Simulation summary

formula; symmetry; theory; calculated band gap [eV]
Ca₂In₄OS₇; R3m, #160; DSH+SOC; 2.71
BLiO₄Si; I4̄, #82; LAK; 7.51